Calculated properties

RPBE//r2SCAN+rVV10 gives the reaction Zr(OCH3)3* + F* → Zr vacancy + ZrF(OCH3)3(g) at a top Zr atom (originally bonded to already come out onto the surface, 6.4 Å from its site, and has 6 F) on fluorinated monoclinic ZrO2(-111), with 18.0 F per nm² (in a rebuilt form of the surface, 1.33 nm² cell) (remark: not checked against measurements; includes a rearrangement of the surface; the surface has many rebuilt forms, and lower ones may exist; the surface is metastable, as it has a lower form) a desorption energy (E_des) of the etch product of -1.18 eV. HSE06-D3(BJ)//r2SCAN+rVV10 gives the reaction ZrBr3* + F* → Zr vacancy + ZrFBr3(g) at a top Zr atom (originally bonded to 6 F) on (100) surface of β-ZrF₄ (1.54 nm² cell) (remark: not checked against measurements; a state may be metastable) a desorption energy (E_des) of the etch product of 2.59 eV. r2SCAN+rVV10 predicts that the reaction Al(SCH3)* + 2 F* → Al vacancy + AlF2(SCH3)(g) at a top Al atom (originally bonded to 5 F) on (011̄2) surface of α-AlF₃ at its pentacoordinate site (1.92 nm² cell) (remark: not checked against measurements) has a desorption energy (E_des) of the etch product of 5.68 eV. rev-vdW-DF2//r2SCAN+rVV10 gives the reaction Al(en)* + 3 F* → Al vacancy + AlF3(en)(g) (en = ethylenediamine) at a top Al atom (originally bonded to 3 O and 3 F) on F-terminated α-Al₂O₃(0001) (15.3 F/nm²) (1.37 nm² cell) (remark: not checked against measurements) a desorption energy (E_des) of the etch product of 2.69 eV. HSE06-D3(BJ)//r2SCAN+rVV10 predicts that the reaction Zr(Me2amd)* + 3 F* → Zr vacancy + ZrF3(Me2amd)(g) (Me2amd = N,N'-dimethylacetamidinate) at a top Zr atom (originally bonded to already come out onto the surface, 6.4 Å from its site, and has 6 F) on fluorinated (1̄11) facet of m-ZrO₂ carrying 18.0 F per square nanometre (in a rebuilt form of the surface, 1.33 nm² cell) (remark: not checked against measurements; includes a rearrangement of the surface; the surface has many rebuilt forms, and lower ones may exist; the surface is metastable, as it has a lower form) has a desorption energy (E_des) of the etch product of 3.03 eV. HSE06-D3(BJ)//r2SCAN+rVV10 predicts that the reaction Hf(OCH3)* + 3 Cl* → Hf vacancy + HfCl3(OCH3)(g) at a top Hf atom (originally bonded to 4 O and 3 Cl) on Cl-covered monoclinic HfO₂(1̄11), 9.2 Cl atoms/nm² (1.31 nm² cell) (remark: not checked against measurements; includes the strain of a crowded layer; may include a rearrangement of the surface) has a desorption energy (E_des) of the etch product of 2.36 eV. r2SCAN+rVV10 predicts that the reaction LiH* → Li vacancy + LiH(g) at a top Li atom (originally bonded to 5 F) on LiF(100) (1.18 nm² cell) (remark: not checked against measurements) has a desorption energy (E_des) of the etch product of 3.63 eV. ωB97M-V//r2SCAN+rVV10 gives the reaction SnCl4* → Sn vacancy + SnCl4(g) at a top Sn atom (originally bonded to 6 F) on SnF₄(001) slab (1.65 nm² cell) (remark: not checked against measurements; a state may be metastable) a desorption energy (E_des) of the etch product of 1.82 eV. RPBE//r2SCAN+rVV10 predicts that the reaction Ti(CH3)4* → Ti vacancy + Ti(CH3)4(g) at a top Ti atom (originally bonded to 4 O and 2 F) on anatase TiO₂(101) covered with 10.3 F per nm² (1.16 nm² cell) (remark: not checked against measurements; a state may be metastable) has a desorption energy (E_des) of the etch product of -0.20 eV. ωB97M-V//r2SCAN+rVV10 predicts that the reaction La(py)* + 3 F* → La vacancy + LaF3(py)(g) (py = pyridine) at a top La atom (originally bonded to 9 F) on LaF₃(0001) slab (1.33 nm² cell) (remark: not checked against measurements) has a desorption energy (E_des) of the etch product of 6.36 eV. ωB97M-V//r2SCAN+rVV10 predicts that the reaction Mg(OCH3)* + F* → Mg vacancy + MgF(OCH3)(g) at a top Mg atom (originally bonded to 5 F) on MgF2(110) (1.58 nm² cell) (remark: not checked against measurements) has a desorption energy (E_des) of the etch product of 6.00 eV. ωB97M-V//r2SCAN+rVV10 predicts that the reaction Ga(CH3)2* + F* → GaF(CH3)2(g) at the added Ga atom (originally bonded to 6 F) on GaF3(01-12) with one added GaF3 unit (2.01 nm² cell) (remark: not checked against measurements; a state may be metastable) has a desorption energy (E_des) of the etch product of 2.65 eV. rev-vdW-DF2//r2SCAN+rVV10 gives the reaction AlH3* → Al vacancy + AlH3(g) at a top Al atom (originally bonded to 4 F and 2 O) on AlOF (amorphous) (in a rebuilt form of the surface, 1.39 nm² cell) (remark: not checked against measurements; a state may be metastable; one site of one small amorphous model) a desorption energy (E_des) of the etch product of 2.61 eV. HSE06-D3(BJ)//r2SCAN+rVV10 predicts that the reaction InCl3(CO)2* + 3 H* (on O) → In vacancy holding 3 H + InCl3(CO)2(g) at a top In atom (originally bonded to 5 O) on bare bixbyite In2O3(111) (1.78 nm² cell) (remark: not checked against measurements; a state may be metastable) has a desorption energy (E_des) of the etch product of 2.56 eV. r2SCAN+rVV10 predicts that the reaction SnCl2* + 2 F* → Sn vacancy + SnF2Cl2(g) at a top Sn atom (originally bonded to 5 O and 1 F) on fluorinated rutile SnO2(110), with 9.3 F per nm² (1.29 nm² cell) (remark: not checked against measurements; a state may be metastable; sensitive to the slab's thickness) has a desorption energy (E_des) of the etch product of 2.88 eV. rev-vdW-DF2//r2SCAN+rVV10 gives the reaction Co(CO)4* → Co(CO)4(g) at the added Co atom (originally bonded to 3 Co) on Co(0001) + adatom (1.31 nm² cell) (remark: not checked against measurements; a state may be metastable) a desorption energy (E_des) of the etch product of 3.28 eV. HSE06-D3(BJ)//r2SCAN+rVV10 predicts that the reaction La(PMe3)* + 3 Cl* → La vacancy + LaCl3(PMe3)(g) at a top La atom (originally bonded to 8 Cl) on LaCl3(10-10) (1.96 nm² cell) (remark: not checked against measurements) has a desorption energy (E_des) of the etch product of 5.20 eV. ωB97M-V//r2SCAN+rVV10 gives the reaction Zr(OCH3)* + 3 F* → ZrF3(OCH3)(g) at the added Zr atom (originally bonded to 6 F) on (100) surface of β-ZrF₄ with one ZrF₄ unit added (1.54 nm² cell) (remark: not checked against measurements; a state may be metastable) a desorption energy (E_des) of the etch product of 2.37 eV. r2SCAN+rVV10 gives the reaction MgCl2(PMe3)* + 2 H* (on O) → Mg vacancy holding 2 H + MgCl2(PMe3)(g) at a top Mg atom (originally bonded to 5 O) on clean (100) surface of MgO (1.41 nm² cell) (remark: not checked against measurements; a state may be metastable) a desorption energy (E_des) of the etch product of 3.13 eV. r2SCAN+rVV10 predicts that the reaction Cu(tfac)* + H* (on O) → Cu vacancy holding 1 H + Cu(tfac)(g) (tfac = trifluoroacetylacetonate) at a top Cu atom (originally bonded to 1 O) on bare Cu2O(111) (1.24 nm² cell) (remark: not checked against measurements; its electronic state is in doubt) has a desorption energy (E_des) of the etch product of 3.26 eV. rev-vdW-DF2//r2SCAN+rVV10 predicts that the reaction Cu(CO)2* + 2 Cl* → Cu vacancy + CuCl2(CO)2(g) at a top Cu atom (originally bonded to 4 Cl) on CuCl₂(001) slab (1.67 nm² cell) (remark: not checked against measurements; a lower magnetic state may exist; an electron also moves, which the equation doesn't show; its electronic state is in doubt) has a desorption energy (E_des) of the etch product of 2.05 eV. HSE06-D3(BJ)//r2SCAN+rVV10 gives the reaction Sc(HCOO)3* → Sc vacancy + Sc(HCOO)3(g) at a top Sc atom (originally bonded to 5 F) on ScF₃(100) surface at its five-coordinated site (1.62 nm² cell) (remark: not checked against measurements; a state may be metastable; the vacancy's form may be peculiar to r2SCAN+rVV10) a desorption energy (E_des) of the etch product of 5.97 eV. r2SCAN+rVV10 predicts that the reaction Zn(NMe2)* + Cl* → Zn vacancy + ZnCl(NMe2)(g) at a top Zn atom (originally bonded to 4 Cl) on exposed (100) plane of delta-phase ZnCl₂ (1.82 nm² cell) (remark: not checked against measurements) has a desorption energy (E_des) of the etch product of 3.19 eV. HSE06-D3(BJ)//r2SCAN+rVV10 predicts that the reaction InBr* + 2 F* → In vacancy + InF2Br(g) at a top In atom (originally bonded to 6 F) on InF₃(011̄2) slab (1.17 nm² cell) (remark: not checked against measurements) has a desorption energy (E_des) of the etch product of 4.55 eV. ωB97M-V//r2SCAN+rVV10 predicts that the reaction Ga(SCH3)3* → Ga vacancy + Ga(SCH3)3(g) at a top Ga atom (originally bonded to 3 F and 2 O) on fluorinated β-Ga2O3(010), with 11.6 F per nm² (1.37 nm² cell) (remark: not checked against measurements; a state may be metastable; the surface is metastable, as it has a lower form) has a desorption energy (E_des) of the etch product of 5.29 eV. ωB97M-V//r2SCAN+rVV10 predicts that the reaction Hf(PMe3)* + 4 F* → Hf vacancy + HfF4(PMe3)(g) at a top Hf atom (originally bonded to 6 F) on HfF₄(100) slab (1.52 nm² cell) (remark: not checked against measurements) has a desorption energy (E_des) of the etch product of 4.49 eV. HSE06-D3(BJ)//r2SCAN+rVV10 predicts that the reaction La(hfac)3* + 3 H* (on O) → La vacancy holding 3 H + La(hfac)3(g) at a top La atom (originally bonded to 6 O) on pristine hexagonal La₂O₃(0001) (1.20 nm² cell) (remark: not checked against measurements; a state may be metastable; crowded by its periodic images) has a desorption energy (E_des) of the etch product of 5.09 eV. r2SCAN+rVV10 gives the reaction Rh(hfac)3* → Rh(hfac)3(g) at the added Rh atom (originally bonded to 3 Rh) on Rh(111) with an adatom (1.55 nm² cell) (remark: not checked against measurements; a state may be metastable; crowded by its periodic images; its electronic state is in doubt; r2SCAN+rVV10's magnetism here may be an artefact) a desorption energy (E_des) of the etch product of 4.67 eV. RPBE//r2SCAN+rVV10 gives the reaction Y(PMe3)* + 3 F* → Y vacancy + YF3(PMe3)(g) at a top Y atom (originally bonded to 8 F) on YF₃(010) slab (1.66 nm² cell) (remark: not checked against measurements) a desorption energy (E_des) of the etch product of 2.68 eV. r2SCAN+rVV10 predicts that the reaction Zn(acac)2* → Zn vacancy + Zn(acac)2(g) at a top Zn atom (originally bonded to 4 F and 1 O) on fluorinated wurtzite ZnO (101̄0) surface with an F coverage of 11.9 nm⁻² (1.34 nm² cell) (remark: not checked against measurements; crowded by its periodic images; the surface is metastable, as it has a lower form) has a desorption energy (E_des) of the etch product of 3.07 eV. r2SCAN+rVV10 gives the reaction HfBr* + 3 F* → Hf vacancy + HfF3Br(g) at a top Hf atom (originally bonded to 6 F) on HfOF₂ (amorphous) (1.39 nm² cell) (remark: not checked against measurements; one site of one small amorphous model) a desorption energy (E_des) of the etch product of 2.85 eV.